First-principles data

Crystal  Case  Functional  Remark  Result
clean tungsten (110) surface  reaction [C4H9S]* + ZrCl4 → Cl* + [C4H9S]ZrCl3* at a full inhibitor layer of butanethiol (bound by BuSH → C4H9S* + ½ H2; 6.1 per nm²), less one molecule per cell,, A = 1.48 nm² per cell  rev-vdW-DF2//r²SCAN+rVV10  not checked against measurements; the reference layer relaxed to a lower form; the top may be a constrained point on the way into the layer  E$_{TS}$ − E(separated reactants) 0.64 eV
amorphous Si3N4 with 4.3 NH2 and 4.3 NH per nm², carrying the product of RuCpEt(CO)2 → RuC9H10O2* (with new covalent bonds)  reaction Ru(C5H5)Et(CO)2* + H2 → RuH(C5H5)(CO)2* + C2H6, A = 1.16 nm² per cell  optB88-vdW//r²SCAN+rVV10  not checked against measurements; a higher saddle may lie on the way; an approximate top, which may be no true saddle; its edge-sharing tetrahedra may be unusually reactive; one patch of a glass that a learned potential made; the reference surface relaxed to a lower form; the slab has a lower form  E$_{TS}$ − E(separated reactants) 1.72 eV
TiN(100) (clean surface)  reaction [C4H9S]* + MoO2Cl2 → Cl* + [C4H9S]MoO2Cl at a full inhibitor layer of butanethiol (bound by BuSH → C4H9S* + ½ H2; 5.6 per nm²), A = 1.78 nm² per cell  optB88-vdW//r²SCAN+rVV10  not checked against measurements; from a constrained structure, not a true saddle; the reference layer relaxed to a lower form; the top may be a constrained point on the way into the layer  E$_{TS}$ − E(separated reactants) 1.02 eV
hydroxylated α-cristobalite SiO$_{2}$(101) (4.9 single silanols/nm²)  reaction O-H* + Ru(tmm)(CO)3 → O-Ru(CO)3(tmm·H)* (Ru(tmm)(CO)3 = tricarbonyl(trimethylenemethane)ruthenium) at a full inhibitor layer of (dimethylamino)trimethylsilane (bound by SiMe3(NMe2) + H* → SiC3H9* + C2H7N; 2.5 per nm²), A = 1.63 nm² per cell  ωB97M-V//r²SCAN+rVV10  not checked against measurements; from a constrained structure, not a true saddle  E$_{TS}$ − E(separated reactants) 1.72 eV; activation energy from the adsorbed state 2.24 eV; increase in TS energy caused by the inhibitor, relative to the uninhibited surface, each at its best site 0.99 eV
clean copper (111) surface  reaction [C4H9S]* + Ru(EtCp)(NC4H4) → EtCp* + [C4H9S]Ru(NC4H4) (Ru(EtCp)(NC4H4) = (ethylcyclopentadienyl)(pyrrolyl)ruthenium) at a full inhibitor layer of butanethiol (bound by BuSH → C4H9S* + ½ H2; 6.1 per nm²), A = 1.48 nm² per cell  optB88-vdW//r²SCAN+rVV10  not checked against measurements; a structure isn't fully relaxed; a surface atom is drawn up, over an unknown barrier; an inhibitor lifts off the surface, over an unknown barrier; from a constrained structure, not a true saddle  E$_{TS}$ − E(separated reactants) 3.60 eV; activation energy from the adsorbed state 4.16 eV
clean ruthenium (0001) surface  reaction MoO2Cl2 → MoOCl2* + O* at a full inhibitor layer of butylphosphonic acid (bound by BuPO3H2 → PC4H10O3* + ½ H2; 5.7 per nm²), A = 1.57 nm² per cell  rev-vdW-DF2//r²SCAN+rVV10  not checked against measurements; a higher saddle may lie on the way; an inhibitor lifts off the surface, over an unknown barrier; includes a rearrangement of the surface; other bonds change too; the inhibitors move aside, over an unknown barrier; the reference layer relaxed to a lower form; the top may be a constrained point on the way into the layer  E$_{TS}$ − E(separated reactants) 1.18 eV; increase in TS energy caused by the inhibitor, relative to the uninhibited surface, each at its best site 3.71 eV
amorphous HfO2 with 6.7 OH per nm²  reaction O-H* + ZrCl4 → O-ZrCl3* + HCl at a full inhibitor layer of aniline (bound by aniline + OH* → C6H6N* + H2O; 4.2 per nm²), less one molecule per cell,, 1.19 nm² cell  HSE06-D3(BJ)//r²SCAN+rVV10  not checked against measurements; one patch of a glass that a learned potential made  E$_{TS}$ − E(separated reactants) -0.65 eV; activation energy from the adsorbed state 1.30 eV; increase in TS energy caused by the inhibitor, relative to the uninhibited surface, each at its best site 1.21 eV; reaction energy with the products still adsorbed, referenced to the separated reactants -0.91 eV; reaction energy to the fully separated products, referenced to the separated reactants -1.20 eV
Cu2O(100) with 5.6 bridging OH per nm² (a model of copper's native oxide)  reaction O-H* + HfCl4 → O-HfCl3* + HCl at a full inhibitor layer of acetylacetone (enol) (bound by Hacac + OH* → C5H7O2* + H2O; 2.8 per nm²), less one molecule per cell,, 1.43 nm² cell  r²SCAN+rVV10  not checked against measurements; the inhibitors move aside, over an unknown barrier  E$_{TS}$ − E(separated reactants) -0.84 eV; activation energy from the adsorbed state 1.12 eV; increase in TS energy caused by the inhibitor, relative to the uninhibited surface, each at its best site 0.08 eV; reaction energy with the products still adsorbed, referenced to the separated reactants -1.03 eV; reaction energy to the fully separated products, referenced to the separated reactants -0.89 eV
clean (010) surface of orthorhombic NiSi (Pnma, b < a and b < c)  reaction Ru(EtCp)2 → Ru(EtCp)* + EtCp* (Ru(EtCp)2 = bis(ethylcyclopentadienyl)ruthenium), A = 1.13 nm² per cell  RPBE//r²SCAN+rVV10  r2SCAN+rVV10 missed its lab check on barriers; a higher saddle may lie on the way; crowded by its periodic images; the slab has a lower form  E$_{TS}$ − E(separated reactants) 0.68 eV